Crystal	Space group	Functional	Result
TiNbAl	P63/mmc	DFT-r2SCAN	density of states within about 0.2 eV of the Fermi energy 0.416 states/eV per atom
CuAuO2	P21/m	rev-vdW-DF2	ρ 9.133 g/cc; mean nearest-neighbour (NN) spacing 1.946 Å; cell length a 5.936 Å; unit-cell parameter b 2.961 Å; c-axis length 12.22 Å; β (conventional cell) 97.86 °